Computed values

According to r2SCAN meta-GGA, the (111) surface plane of pyrochlore scandium digermanate (remark: may be polar) has a surface energy of 1.71 J/m2.
At the HSE06 with spin-orbit coupling level, ZnBeTe2 (No. 115) shows a band gap with spin-orbit coupling in HSE06 of 2.15 eV, a split-off energy of the valence edge in HSE06 of 0.987 eV, a spin splitting at the valence edge in HSE06 of 0.000 meV, a linear coefficient of the valence edge's spin splitting in HSE06 of 0.03 eV Å, a share of Rashba's pattern in the valence edge's spins in HSE06 of 0.00 % and a spin splitting at the conduction edge in HSE06 of 0.000 meV.
According to the study of adsorption in HSE06+D4 (starting from r2SCAN's structures), the (110) surface of BeSnP2 (I-42d) has an adsorption energy of CO by HSE06+D4 of -0.78 eV.
According to r2SCAN meta-GGA, Tl3LaO6 (No. 206) has a volume of 15.9 Å³/atom.
According to r2SCAN meta-GGA, Rb2CaF4 (No. 139) has a net magnetic moment of 0.00 μB/atom.
At the r2SCAN meta-GGA level, ZrRh7 (No. 225) shows a volume of 14.4 Å³/atom.
At the r2SCAN+rVV10 level, MgGa2Al (Pnma) shows a bulk modulus of 67 GPa.
At the r2SCAN meta-GGA level, Sc8Ti9PtB36 (R-3m) shows a shear modulus of 215 GPa and a Young's modulus of 490 GPa.